Computed values

compound & symmetry & system & functional & remark & result \\
\hline
ScGaH$_{4}$F$_{2}$ & I4/mmm, #139 & - & DFT (PBEsol) & - & electron band mass 1.32 mₑ \\
HfFe$_{2}$Al & P4/mmm, #123 & P4/mmm-type order, 33% pairs of dissimilar atoms & PBEsol+DMFT & - & maximum PM-phase persistent d-shell moment 0.395 μB; largest instantaneous d-shell magnetic moment 1.705 μB; quasiparticle mass enhancement 1.507 \\
Sr4Ti4O11 & Amm2 & - & r2SCAN meta-GGA & - & magnetic moment per atom 0.10 μB per atom \\
NaCaTlGe & F-43m & - & r2SCAN meta-GGA & - & atomic volume 25.0 Å³ per atom \\
LaCrH$_{6}$ & R-3m, #166 & - & optB86b-vdW & not the ground state & electron band mass 0.45 mₑ \\
Be$_{2}$Mg$_{3}$Se$_{2}$Te$_{3}$ & R3m, #160 & - & HSE06 hybrid DFT & - & atomic volume 26.2 Å³ per atom \\
CdCuZn2O4 & P2/m & - & SOGGA & - & N(E) within ~0.2 eV of E$_{F}$ 0.456 states/eV per atom \\
Ti$_{3}$VS$_{6}$Se$_{2}$ & P3m1, #156 & - & rVV10 & - & N(E) within ~0.4 eV of E$_{F}$ 0.513 states/eV per atom; spin polarization near the Fermi level -7.47 %; highest spin moment of any atom 0.890 μB \\